Simulation summary

[LDA] wurtzite magnesium telluride: theoretical smallest direct gap = 2.128 eV; vs experiment: band gap = 3.49 eV (β, wurtzite, direct)
[vdW-DF-C09] hexagonal LaTlSeTe in P-6m2: theoretical smallest direct gap = 1.900 eV
[PBEsol] monoclinic Cu2SiS3 in Cc, lattice fixed to that of Cu2SiSe3: theoretical smallest direct gap = 1.048 eV
[HSE06] CaIn2SiO6 in Cc, -3.6% biaxial strain in the (001) plane, other dimensions held: theoretical smallest direct gap = 4.102 eV
[r2SCAN+D3(BJ)] C2H6S2 in P212121, +3% shear strain between [100] and [010]: theoretical smallest direct gap = 4.558 eV
[PBE0] Rb2CdPb in Cmcm: theoretical smallest direct gap = 1.180 eV
[HSE06+D3(BJ)] GaAlSe3 in Cmc21, +2% uniaxial strain along [001]: theoretical smallest direct gap = 1.769 eV
[r2SCAN+D3(BJ)] CH3SiNO in Pnma: theoretical smallest direct gap = 6.280 eV
[optB88-vdW] rhombohedral Cd2Zn5Te7 in R3m: theoretical smallest direct gap = 0.849 eV
[HSE06] orthorhombic TiSiO4 (titanium orthosilicate) in Cmmm: theoretical smallest direct gap = 2.695 eV
[HSE06] rhombohedral LiZnSeH in R-3m: theoretical smallest direct gap = 3.445 eV, hole conductivity effective mass (directional harmonic mean) = 0.522 m₀
[HSE06+D3] Sc6S2Se2Te5 in C2/m: theoretical smallest direct gap = 1.450 eV
[OFR2] antiperovskite Ca3SnO in Pm-3m, +1.5% (110) biaxial strain, out-of-plane dimension fixed (remark: doubtful: the gap is so narrow that the bands may be crossed or inverted): theoretical smallest direct gap = 0.101 eV
[PBEsol] rhombohedral KBa2O6I in R-3, uniaxially strained by -0.8% along [11-20] (remark: doubtful: the cells may differ in a second way, such as a distortion that only some of them made, so their differences needn't come from the stated change): theoretical smallest direct gap = 3.127 eV
[r2SCAN] tetragonal AgIn3As2Te2 in P-4m2, sheared by +1.5% between the [001] and [100] axes (remark: doubtful: the gap is so narrow that the bands may be crossed or inverted): theoretical smallest direct gap = 0.026 eV
[r2SCAN] MgZnHfO4 in Imma: theoretical smallest direct gap = 3.977 eV